r²SCAN predicts that FeLi3As2O8 (space group C2/c) has a net spin moment of 0.36 μ_B/atom.
r²SCAN gives the lithium mercury iron fluoride LiHgFeF6 (space group P-31c) a net spin moment of 0.00 μ_B/atom.
LDA gives the ruthenium chromium nitride RuCrN2 (space group P3m1) a net spin moment of 0.52 μ_B/atom.
PBEsol gives V3Mn3Sn2 intermetallic (space group Pm) (-2% uniaxial strain along [010]) a net spin moment of 0.45 μ_B/atom.